Calculated properties

crystal, case, method, remark, C_Q (e²qQ/h) of ¹¹⁵In [MHz]
a-InGaZnO4 cooled at a rate of 3 × 10¹² K/s, "In atom (bonded to 6 O; 3.62 Å from the defect) at interstitial H (charge -1; as H on metal; nearest metals Ga at 1.7 Å, Zn at 1.8 Å, Ga at 2.5 Å, In at 2.9 Å and In at 3.2 Å)", HSE06 on r2SCAN geometries, "such values missed their lab check, which had only other elements; a learned potential made the glass; usually not the lowest form at this charge", -244